Simulation summary

[GLLB-SC] Si2GeO6 [C2, monoclinic] (remark: doubtful): hole effective mass (harmonic mean over directions) = 4.064 m_0